formula	symmetry	system	method	remark	⁶⁹Ga A-tensor eigenvalue of least magnitude [MHz]	middle principal value of A(⁶⁹Ga) by magnitude [MHz]	principal value of A(⁶⁹Ga) with the greatest magnitude [MHz]
wurtzite GaN	P63mc	B on Ga's site next to interstitial N, charge +1, spin 1, about Cs symmetry, nucleus: Ga with 4 N at 1.89 to 2.12 Å, 2.12 Å from the atom with the most spin	DFT-HSE06	the isotropic part lacks core polarization	-0.89	-1.31	9.09